According to HSE06 hybrid DFT, Mo1 Se12 Sn3 Zr2 (P312) (remark: doubtful: it includes the strain energy of another functional's geometry) has an energy of mixing from ZrSn2Se6 and ZrMo2Se6 in the P-31c structure of 28.34 meV/atom.